Simulation summary

| Compound | Symmetry | System | Method | Remark | Result |
|---|---|---|---|---|---|
| Cd2Pb2SeS3 | C2 | - | PET-MAD-S 1.6 (machine-learned potential) | - | mean atomic volume 24.0 Å³ per atom |
| BeCd₂Hg₂Te₅ | P1, No. 1 | - | mBEEF | - | hole effective mass (harmonic mean over directions) 0.164 m₀; alloy formation enthalpy from the I4̄ parent compounds BeCd₄Te₅ and BeHg₄Te₅ 2.205 meV atom⁻¹ |
| hexagonal Gd2O3 | P-3m1 | -2.4% biaxial strain in the (10-10) plane | HISS | - | highest spin moment of any atom 6.917 Bohr magnetons; energy difference ΔE with respect to the unstrained lattice 7.805 meV atom⁻¹; mean biaxial stress (tension positive) -3.747 GPa |
| ScAlO₃ (scandium aluminate) | P2₁/m, No. 11 | (100) in-plane biaxial strain of -1.5% | PBEsol | - | low-frequency dielectric constant 10.0 |
| HfOsIrAl | F4̄3m, No. 216 | - | PET-OMAD-S (machine-learned potential) | - | bulk modulus B_0 228 GPa |
| Cs2SrPbCl6 | Fm-3m | on the lattice of Cs2SrCdCl6 | HSE06 | - | mean nearest-neighbor separation 2.963 angstrom; Pb-site bond length averaged over the 6 nearest neighbours 2.751 angstrom |
| RbY₂AgS₄ | P6̄m2, No. 187 | - | PET-OMAD-S (machine-learned potential) | - | mean atomic volume 23.5 Å³ per atom |
| MnVF₆ | R3̄, No. 148 | - | HSE06 | doubtful: it relaxed to a cell whose proportions differ from the given one's by over 8% | highest spin moment of any atom 4.457 Bohr magnetons |
| Ti₃Au | P4/mmm, No. 123 | - | HSE12s | - | lowest Γ-point phonon frequency excluding acoustic modes (imaginary reported as negative) 103.5 cm-1 |
| La₂NiZn | Amm2, No. 38 | under 4.5 GPa | HSE06 | - | N(E) within ~0.2 eV of E_F 0.735 states/eV per atom; ⟨v_F⟩ 2.595 10⁵ m/s |
| L12 YAl3 | Pm-3m | - | LDA | - | mean atomic volume 18.3 Å³ per atom |
| Cr₂AlB | P6₃/mmc, No. 194 | uniaxial [112̄0] strain of -0.8% | r2SCAN | - | length of lattice vector c 12.65 angstrom; ρ_calc 5.257 g/cm^3; mean nearest-neighbor separation 2.153 angstrom; min. Cr–1NN distance 1.998 angstrom; distance from chromium to the furthest atom in its first coordination sphere 2.004 angstrom; average lateral strain 0.208 % |